Relaxed structures from a DFT study of interstitial O near the interface of nitrided SiO2 on Si(110)

They can include metastable forms and reference structures, such as a clean host or a free molecule. Learned potentials proposed many of the starting structures, and made any amorphous part.

A periodic cell (H4N8O68Si155), relaxed in r2SCAN:
235
Lattice="10.8886 0 0 0 11.5491 0 -0.726 -0.4287 31.4864" pbc="T T T"
Si 1.342 7.772 0.552
Si 2.41 5.578 0.666
Si 2.926 9.487 0.819
Si 0.941 3.726 0.948
Si 6.71 7.522 0.943
Si 2.42 1.886 1
Si 8.07 5.62 0.965
Si 8.005 9.479 1.047
Si 1.37 11.327 0.985
Si 7.772 1.719 1.074
Si 6.639 3.756 1.144
Si 6.542 11.312 1.06
Si -0.05 7.608 2.638
Si 3.776 5.664 2.713
Si 9.397 1.736 2.793
Si 5.281 7.502 2.824
Si 3.811 1.8 2.922
Si 10.653 3.721 2.93
Si 5.159 3.753 2.932
Si 9.415 5.703 2.864
Si 3.956 9.44 2.901
Si 9.425 9.488 2.898
Si -0.056 11.389 2.9
Si 5.176 11.407 2.93
Si 7.993 1.78 4.71
Si 2.517 5.65 4.709
Si 1.166 7.568 4.684
Si 1.178 3.715 4.795
Si 6.637 3.732 4.765
Si 8.007 5.664 4.763
Si 6.621 7.546 4.759
Si 2.538 9.461 4.772
Si 7.989 9.476 4.772
Si 1.209 11.403 4.849
Si 6.634 11.416 4.771
Si 2.528 1.794 4.862
Si 3.902 5.639 6.631
Si 10.692 7.566 6.631
Si 3.927 1.793 6.735
Si 9.333 1.792 6.66
Si 5.283 3.723 6.69
Si 10.695 3.716 6.695
Si 9.342 5.64 6.696
Si 5.265 7.559 6.677
Si 3.91 9.481 6.683
Si 9.325 9.483 6.707
Si 5.273 11.405 6.701
Si 10.686 11.407 6.716
Si 2.541 1.787 8.638
Si 7.976 1.787 8.591
Si 1.18 3.711 8.597
Si 6.625 3.718 8.611
Si 2.534 5.64 8.556
Si 7.984 5.642 8.619
Si 1.171 7.564 8.563
Si 6.618 7.559 8.602
Si 2.531 9.489 8.592
Si 7.974 9.484 8.633
Si 1.173 11.413 8.621
Si 6.619 11.409 8.633
Si -0.187 -0.137 10.537
Si 9.344 1.785 10.509
Si -0.183 3.71 10.509
Si 5.247 3.717 10.513
Si 3.884 5.64 10.485
Si 9.347 5.639 10.538
Si -0.184 7.567 10.507
Si 5.242 7.566 10.504
Si 3.884 9.488 10.516
Si 5.248 -0.141 10.557
Si 3.895 1.786 10.562
Si 9.341 9.488 10.55
Si 7.965 1.778 12.419
Si 1.172 3.706 12.425
Si 6.616 3.707 12.417
Si 2.525 5.643 12.405
Si 7.963 5.648 12.45
Si 1.165 7.569 12.44
Si 6.609 7.573 12.415
Si 2.532 9.495 12.442
Si 1.17 -0.135 12.456
Si 6.61 -0.138 12.486
Si 2.537 1.777 12.489
Si 7.975 9.489 12.477
Si 9.296 1.76 14.349
Si -0.266 3.701 14.279
Si 5.229 3.692 14.307
Si 3.923 5.641 14.292
Si 5.26 7.588 14.329
Si 3.918 9.522 14.345
Si -0.205 -0.138 14.362
Si 3.886 1.76 14.433
Si 9.315 5.647 14.381
Si -0.202 7.572 14.372
Si 9.336 9.498 14.408
Si 5.298 -0.137 14.459
Si 1.109 3.719 16.137
Si 2.495 5.604 16.134
Si 6.582 3.677 16.199
Si 1.278 7.593 16.203
Si 6.686 7.62 16.197
Si 2.56 9.548 16.246
Si 1.084 -0.157 16.323
Si 2.41 1.795 16.296
Si 7.951 1.781 16.288
Si 7.906 5.626 16.284
Si 8.076 9.502 16.408
Si 6.621 -0.178 16.459
Si 3.927 5.622 17.943
Si 5.237 7.537 17.979
Si 5.219 3.693 18.084
Si -0.171 3.773 18.064
Si 9.409 5.694 18.064
Si -0.01 7.486 18.119
Si 3.728 1.764 18.222
Si 9.32 1.866 18.188
Si 3.812 9.364 18.23
Si -0.267 -0.079 18.296
Si 5.087 -0.105 18.32
Si 9.478 9.367 18.367
O 0.935 3.994 19.285
O 6.311 3.983 19.322
H 8.459 1.93 19.403
O 3.201 5.825 19.408
O 6.022 7.383 19.416
O 2.738 8.895 19.407
O 0.704 0.233 19.587
O 9.04 5.927 19.684
N 0.637 7.07 19.732
O 8.62 9.02 19.741
O 5.637 0.43 19.837
N 3.142 1.393 19.887
Si 1.825 8.069 20.488
Si 1.631 1.056 20.615
Si 10.269 6.323 20.711
Si 4.606 1.281 20.811
Si 1.029 3.925 20.909
Si 5.968 4.029 20.915
Si 3.43 5.69 21.009
Si 5.929 7.128 21.003
O 4.917 2.837 21.136
O 0.866 2.353 21.246
N 5.176 5.554 21.314
Si 8.56 8.457 21.268
O 1.068 9.255 21.311
O 2.492 4.434 21.432
O 7.415 7.347 21.535
N -0.251 4.874 21.584
O 7.296 3.555 21.733
N 2.796 7.175 21.65
O 9.841 7.553 21.684
O 5.117 8.332 21.734
O 1.908 0.148 21.909
O 8.397 9.769 22.172
O 4.668 0.593 22.26
O 8.26 0.909 22.327
Si 1.665 10.219 22.457
Si 3.799 8.181 22.663
Si 7.785 2.414 22.805
O 3.082 9.598 22.914
Si 8.082 11.021 23.115
Si 9.985 4.519 23.159
O 9.146 3.116 23.38
Si 5.506 0.657 23.641
O 8.956 5.683 23.618
O 6.453 2.026 23.727
O 0.641 10.29 23.676
O 6.557 10.965 23.67
O 0.455 4.511 24.056
O 4.235 7.681 24.133
O 9.062 10.896 24.392
O 6.731 6.945 24.452
O 4.388 0.45 24.792
Si 8.089 6.174 24.9
Si -0.328 10.578 24.902
Si 5.353 7.286 25.23
Si 0.91 5.163 25.459
O 0.685 6.783 25.494
O 0.136 0.35 25.727
H 7.746 5.022 25.744
O 8.962 7.261 25.71
O 2.452 4.792 25.789
O 4.826 5.952 25.924
O -0.28 9.28 25.882
Si -0.468 7.699 26.209
Si 4.049 -0.018 26.304
O 5.592 8.363 26.415
O -0.156 4.528 26.503
O 2.812 10.498 26.612
Si 3.83 4.958 26.654
O 4.703 3.597 26.805
O 5.399 10.911 26.904
O 3.676 1.292 27.151
Si -0.296 0.583 27.284
Si 5.974 9.522 27.474
O 7.584 9.747 27.485
O -0.466 2.17 27.664
O -0.42 7.472 27.806
Si 4.541 2.418 27.895
Si -0.09 3.74 27.902
Si 8.744 10.791 28.008
O 3.476 5.514 28.135
Si 2.091 10.46 28.094
O 0.938 0.028 28.198
O 1.393 3.945 28.48
O 1.551 8.989 28.481
O 7.977 0.493 28.646
O 5.854 1.815 28.593
O 9.849 4.54 28.947
Si 0.587 7.785 29.026
O 5.26 9.234 28.95
O 3.669 3.006 29.086
O 9.548 9.848 29.052
Si 2.287 5.119 29.167
O 3.208 10.855 29.22
O 1.47 6.488 29.339
Si 7.219 1.649 29.432
O 7.894 3.099 29.464
Si 4.247 9.923 30.057
Si 9.013 3.983 30.205
H 2.94 0.973 30.528
N -0.168 8.033 30.568
Si 9.684 9.409 30.586
Si 3.55 3.161 30.673
N 2.675 4.647 30.783
O 7.341 1.142 30.95
O 3.31 8.984 31.033
O 8.297 5.142 31.081
O 5.081 10.884 31.051
N 2.788 1.734 31.184
O 10.013 3.137 31.177
O 5.056 3.344 31.221
H 5.176 7.085 31.178
O 8.221 9.096 31.181
O -0.533 10.684 31.331

A periodic cell (H8N16O137Si310), relaxed in HSE06:
471
Lattice="10.8886 11.5491 0 -10.8886 11.5491 0 -0.726 -0.4287 31.4864" pbc="T T T"
Si 1.326 7.753 0.554
Si 1.345 19.337 0.581
Si 2.408 5.563 0.655
Si 2.551 17.23 0.737
Si -2.897 5.489 0.917
Si -4.185 7.474 0.94
Si 6.69 7.468 0.937
Si -8.043 9.534 0.902
Si 2.84 9.509 0.891
Si -3.138 13.309 0.875
Si 0.938 3.729 0.992
Si -9.609 11.342 1.038
Si -4.333 11.323 0.96
Si 1.295 11.343 0.995
Si 6.539 11.281 1.023
Si 2.388 13.445 1.03
Si -2.902 17.049 0.961
Si -2.913 9.443 1.064
Si 7.981 9.425 1.052
Si -8.518 13.425 1.072
Si 1.114 15.417 1.099
Si 7.679 13.297 1.206
Si -4.368 15.242 1.195
Si 6.484 15.278 1.283
Si -0.093 7.603 2.624
Si -0.087 19.162 2.635
Si 3.759 5.663 2.713
Si -1.553 13.321 2.697
Si -1.523 5.699 2.811
Si 5.265 7.495 2.828
Si -1.513 17.257 2.833
Si 3.81 17.295 2.792
Si -1.54 1.749 2.861
Si -0.277 3.733 2.948
Si -5.563 7.535 2.865
Si 3.946 9.444 2.926
Si -6.904 9.468 2.918
Si -1.501 9.49 2.918
Si -5.667 11.429 2.89
Si -0.132 11.417 2.884
Si 5.194 11.4 2.929
Si 3.797 13.322 2.935
Si -0.264 15.291 2.936
Si -1.51 21.033 2.921
Si -0.127 22.945 2.938
Si -7.098 13.32 2.958
Si -5.793 15.283 2.995
Si 5.056 15.323 3.052
Si -2.902 5.673 4.747
Si 2.49 5.66 4.704
Si 1.133 7.572 4.673
Si -2.903 13.354 4.672
Si 2.476 17.23 4.726
Si 1.135 19.143 4.686
Si 1.156 3.72 4.8
Si -4.257 7.574 4.799
Si 6.593 7.55 4.77
Si -8.356 9.477 4.774
Si -2.901 9.498 4.808
Si 2.501 9.473 4.773
Si 7.961 9.475 4.8
Si -4.253 11.436 4.765
Si 1.158 11.415 4.833
Si 6.619 11.418 4.794
Si 7.96 13.342 4.769
Si -4.274 15.288 4.783
Si 1.154 15.271 4.8
Si 6.609 15.294 4.81
Si -2.906 17.222 4.751
Si -9.712 11.401 4.865
Si -8.394 13.336 4.882
Si 2.495 13.337 4.86
Si 3.877 5.648 6.628
Si -0.214 7.576 6.632
Si -1.568 13.357 6.635
Si 3.874 17.205 6.643
Si -0.217 19.135 6.638
Si -1.57 1.802 6.692
Si -0.208 3.725 6.704
Si -1.562 5.648 6.683
Si -5.643 7.573 6.691
Si 5.234 7.571 6.682
Si -6.993 9.498 6.689
Si -1.568 9.499 6.732
Si 3.874 9.493 6.686
Si -5.628 11.424 6.691
Si -0.219 11.423 6.722
Si 5.242 11.414 6.708
Si 10.663 11.411 6.736
Si -6.982 13.353 6.745
Si 3.9 13.354 6.735
Si -5.628 15.284 6.703
Si -0.207 15.279 6.702
Si 5.253 15.289 6.72
Si -1.562 17.203 6.683
Si -1.588 21.041 6.728
Si 1.165 3.724 8.604
Si -2.921 5.654 8.612
Si 2.517 5.652 8.557
Si -4.287 7.572 8.611
Si 1.153 7.575 8.563
Si 6.595 7.572 8.603
Si -8.369 9.504 8.598
Si -2.931 9.498 8.643
Si 2.51 9.501 8.598
Si 7.949 9.497 8.645
Si -9.729 11.426 8.632
Si -4.284 11.426 8.626
Si 1.16 11.432 8.623
Si 6.595 11.423 8.638
Si -8.363 13.348 8.647
Si 7.955 13.349 8.61
Si -2.926 13.353 8.572
Si 2.526 13.352 8.644
Si -4.278 15.283 8.614
Si 1.165 15.277 8.605
Si 6.606 15.283 8.629
Si -2.921 17.207 8.61
Si 2.516 17.206 8.568
Si 1.156 19.131 8.566
Si -1.559 1.8 10.519
Si -0.198 3.725 10.513
Si -1.556 5.654 10.533
Si 3.87 5.655 10.483
Si -5.658 7.579 10.514
Si -0.199 7.581 10.507
Si 5.227 7.579 10.509
Si -7.014 9.504 10.519
Si 3.868 9.501 10.518
Si -11.091 11.426 10.543
Si -0.202 11.428 10.536
Si -1.558 13.352 10.494
Si -5.654 15.281 10.514
Si -0.198 15.277 10.512
Si 5.232 15.283 10.528
Si -1.556 17.207 10.531
Si 3.87 17.206 10.494
Si -0.197 19.133 10.509
Si -1.561 9.504 10.555
Si -5.651 11.424 10.554
Si 5.231 11.422 10.563
Si -7.005 13.351 10.566
Si 3.882 13.352 10.567
Si -1.564 21.053 10.555
Si 1.161 3.721 12.425
Si 2.511 5.66 12.402
Si -4.287 7.589 12.419
Si 1.151 7.585 12.44
Si 6.598 7.589 12.417
Si -8.365 9.511 12.443
Si 2.518 9.51 12.441
Si -2.934 13.345 12.405
Si 7.952 13.343 12.423
Si -4.281 15.274 12.412
Si 1.16 15.271 12.427
Si 6.606 15.272 12.425
Si -2.934 17.214 12.446
Si 2.512 17.209 12.411
Si 1.155 19.136 12.441
Si -2.935 5.663 12.45
Si -2.924 9.507 12.48
Si 7.962 9.505 12.479
Si -9.728 11.43 12.457
Si -4.287 11.429 12.482
Si 1.159 11.43 12.454
Si 6.599 11.427 12.487
Si -8.362 13.343 12.489
Si 2.524 13.343 12.49
Si -1.601 1.776 14.346
Si -0.273 3.715 14.281
Si 3.916 5.66 14.283
Si -5.634 7.606 14.332
Si 5.253 7.606 14.332
Si -6.975 9.54 14.341
Si 3.909 9.538 14.34
Si -1.601 13.326 14.334
Si -5.666 15.26 14.3
Si -0.272 15.265 14.284
Si 5.221 15.26 14.312
Si 3.917 17.208 14.294
Si -1.581 5.661 14.38
Si -0.216 7.59 14.37
Si -1.563 9.518 14.409
Si -11.103 11.428 14.36
Si -0.216 11.431 14.358
Si -7.007 13.327 14.428
Si 3.88 13.326 14.431
Si -1.578 17.212 14.375
Si -0.21 19.139 14.372
Si -1.561 21.064 14.404
Si -5.596 11.431 14.456
Si 5.288 11.428 14.458
Si 1.11 3.733 16.133
Si 2.485 5.626 16.12
Si 1.111 15.281 16.138
Si 2.492 17.17 16.135
Si -4.203 7.636 16.196
Si 1.266 7.612 16.197
Si 6.684 7.634 16.199
Si -8.335 9.567 16.239
Si 2.539 9.57 16.232
Si -4.305 15.243 16.183
Si 6.578 15.244 16.2
Si 1.278 19.16 16.197
Si -2.985 5.644 16.283
Si -9.807 11.411 16.314
Si 1.076 11.417 16.317
Si -2.945 13.342 16.27
Si 7.94 13.344 16.278
Si -8.477 13.359 16.29
Si 2.414 13.36 16.296
Si -2.98 17.194 16.278
Si -2.82 9.524 16.409
Si 8.071 9.52 16.401
Si -4.28 11.389 16.461
Si 6.611 11.385 16.457
Si 3.922 5.639 17.923
Si 3.924 17.185 17.946
Si -5.66 7.552 17.97
Si 5.216 7.565 17.968
Si -0.178 3.788 18.054
Si -1.473 5.715 18.062
Si -0.014 7.512 18.122
Si -5.675 15.259 18.059
Si -0.172 15.333 18.062
Si 5.218 15.256 18.086
Si -1.461 17.265 18.052
Si 0.003 19.06 18.122
Si -1.573 1.882 18.167
Si -7.082 9.379 18.22
Si 3.791 9.387 18.208
Si -7.161 13.33 18.221
Si 3.734 13.329 18.227
Si -1.573 13.431 18.166
Si -0.268 -0.055 18.284
Si -5.816 11.456 18.33
Si -0.264 11.497 18.297
Si 5.076 11.454 18.321
Si -1.412 9.396 18.366
Si -1.407 20.937 18.353
O 0.905 4.006 19.288
O 0.911 15.54 19.301
O 6.309 15.54 19.32
O -4.58 15.565 19.284
H -2.429 1.941 19.385
O 3.194 5.825 19.386
O -4.893 7.407 19.413
O 5.955 7.456 19.428
O -8.139 8.903 19.405
O 2.735 8.91 19.395
H -2.439 13.492 19.375
O 3.206 17.39 19.413
O -10.194 11.817 19.575
O 0.697 11.822 19.59
O -1.828 5.933 19.683
N 0.634 7.1 19.731
O -2.265 9.06 19.741
O -1.829 17.494 19.668
N 0.651 18.645 19.734
O -2.27 20.59 19.718
O 5.623 11.966 19.842
O -5.284 11.968 19.857
N -7.753 12.97 19.88
N 3.152 12.956 19.885
Si 1.834 8.085 20.483
Si 1.85 19.63 20.497
Si -9.262 12.627 20.607
Si 1.646 12.617 20.62
Si -0.617 6.353 20.717
Si -0.613 17.9 20.702
Si 4.611 12.832 20.82
Si -6.297 12.855 20.816
Si 1.026 3.943 20.908
Si 1.027 15.488 20.923
Si -4.913 15.603 20.875
Si 5.973 15.582 20.913
Si 3.431 5.695 20.983
Si -4.958 7.132 20.996
Si 5.907 7.154 21.006
Si 3.438 17.254 21.012
O -5.961 14.412 21.088
O 4.924 14.39 21.126
O 0.87 2.373 21.248
Si -2.344 20.028 21.242
N -5.706 5.559 21.307
Si -2.346 8.488 21.263
O 1.097 9.26 21.332
O 0.897 13.914 21.271
N -5.714 17.118 21.286
O 1.098 20.809 21.325
O 2.495 4.445 21.414
O 2.487 16.011 21.433
O -3.465 7.347 21.502
O -3.482 18.912 21.499
N -0.232 4.909 21.601
N 2.802 7.176 21.629
N -0.249 16.456 21.588
O -3.592 3.561 21.732
O -1.057 7.592 21.675
O -3.582 15.132 21.68
N 2.828 18.743 21.662
O -1.061 19.131 21.662
O -5.744 8.331 21.753
O 5.116 8.325 21.804
O -8.969 11.705 21.885
O 1.971 11.681 21.883
O 8.353 9.794 22.134
O -2.578 9.794 22.164
O -6.242 12.229 22.295
O 4.695 12.169 22.282
O -2.646 12.494 22.309
O 8.267 12.479 22.328
Si -9.188 10.234 22.457
Si 1.689 10.226 22.476
Si 3.782 8.139 22.697
Si -7.053 8.198 22.688
Si -3.089 2.432 22.809
Si -3.102 14.007 22.77
O -7.769 9.619 22.91
O 3.067 9.552 22.989
Si 8.095 11.037 23.105
Si -2.836 11.063 23.107
Si -0.879 4.534 23.172
Si -0.921 16.107 23.154
O -1.75 14.704 23.348
O -1.724 3.134 23.369
O -1.906 5.686 23.641
O -1.943 17.263 23.645
O -10.184 10.313 23.69
O 0.649 10.381 23.666
O 6.585 11.002 23.698
O -4.349 11.072 23.694
Si 5.532 12.236 23.666
Si -5.384 12.324 23.664
O 6.476 13.604 23.743
O -4.426 13.676 23.706
O 0.473 4.52 24.084
O 4.199 7.541 24.138
O 0.428 16.066 24.057
O -6.594 7.751 24.172
O -1.823 10.915 24.348
O 9.116 10.878 24.335
O -4.141 6.87 24.481
O -4.141 18.528 24.556
O 4.42 12.036 24.832
Si -2.74 6.19 24.936
Si -0.333 10.637 24.891
O -6.469 12.231 24.869
Si -0.29 22.147 24.894
Si -2.762 17.762 24.958
Si -5.554 7.101 25.227
Si 5.3 7.149 25.254
Si 0.95 5.237 25.448
O 0.768 6.865 25.422
Si 0.879 16.731 25.448
O 0.762 18.363 25.445
O -6.207 5.703 25.61
O -1.865 7.336 25.654
O -10.719 11.94 25.687
O 0.11 11.965 25.712
O -1.847 18.84 25.732
O 2.456 4.763 25.831
H -3.02 5.068 25.841
O 2.348 16.196 25.845
H -3.088 16.614 25.812
O 4.874 5.733 25.859
O -0.234 9.337 25.857
O -0.214 20.853 25.873
Si -0.402 7.756 26.159
Si -0.376 19.275 26.198
O -5.788 10.221 26.343
Si -6.711 11.517 26.302
Si 4.046 11.519 26.32
O -0.163 4.769 26.526
O 5.354 8.173 26.506
O -0.254 16.241 26.494
O 2.735 10.582 26.63
Si 3.778 16.402 26.598
Si 3.861 4.817 26.675
O -5.296 7.814 26.668
O -8.203 11 26.715
O 4.698 15.089 26.813
O 5.337 10.749 26.873
O -6.194 14.983 26.875
Si -0.334 0.783 27.172
Si -0.306 12.309 27.238
O 9.11 11.591 27.269
O 3.771 12.787 27.251
O -0.425 2.36 27.44
Si -5.195 9.221 27.446
O -1.799 11.687 27.414
Si 5.745 9.343 27.535
O -6.193 12.484 27.468
O -0.3 13.875 27.577
O 7.353 9.458 27.674
O -3.662 9.669 27.678
O -0.355 7.486 27.753
O -0.257 19.016 27.791
Si -0.09 3.883 27.857
Si -0.154 15.452 27.884
Si 4.58 13.968 27.955
Si 2.002 10.538 28.102
Si -8.931 10.721 28.15
Si -6.006 13.936 28.1
O 3.505 17.05 28.061
O 3.572 5.406 28.159
O 0.785 11.585 28.195
Si 8.351 10.578 28.27
O -10.181 11.727 28.258
O 1.407 4 28.424
O -9.387 9.202 28.448
Si -2.612 10.672 28.372
O 1.521 9.054 28.491
O 5.939 13.477 28.645
O 1.264 15.785 28.553
O -6.029 9.22 28.866
O -1.302 16.036 28.861
O -1.035 4.564 28.983
Si 0.617 7.802 28.996
O 4.988 9.157 28.984
O -4.64 13.865 28.968
Si 0.689 19.455 29.023
Si 2.308 5.143 29.142
O -1.497 9.742 29.066
O -7.192 14.301 29.112
O 3.65 14.566 29.099
O -1.404 21.312 29.065
O -2.557 2.656 29.195
O 7.514 11.539 29.243
Si 2.337 16.823 29.175
O 1.581 6.557 29.273
O 3.081 10.934 29.269
O -7.867 11.043 29.342
O -3.416 11.565 29.448
O 1.744 18.301 29.369
Si 7.223 13.092 29.533
O -2.254 13.916 29.871
Si -3.619 13.079 29.983
Si -1.846 3.772 30.137
Si -6.849 9.987 30.058
Si 4.093 9.961 30.096
Si -1.746 15.389 30.269
H 2.733 12.59 30.445
N -0.146 7.994 30.542
H -8.115 12.504 30.541
Si -1.213 9.339 30.594
N -0.114 19.588 30.563
Si -1.204 20.911 30.609
N 2.61 4.603 30.738
Si -7.429 14.646 30.666
Si 3.468 14.732 30.683
N 2.699 16.278 30.78
O -2.833 4.759 30.966
O -5.866 10.846 30.998
O 5.023 10.882 31.045
O -2.815 16.337 31.024
O 3.187 9.042 31.091
O -7.746 9.066 31.059
O 7.274 13.185 31.123
N 2.631 13.328 31.134
O -0.798 3.107 31.178
H -5.787 7.106 31.222
H 5.128 7.077 31.192
N -8.205 13.254 31.22
O -0.469 15.134 31.196
O -2.638 20.536 31.228
O -2.622 8.968 31.262
O -0.543 10.647 31.285
O -5.993 14.936 31.32
O -0.571 22.215 31.336
O 4.923 14.837 31.354
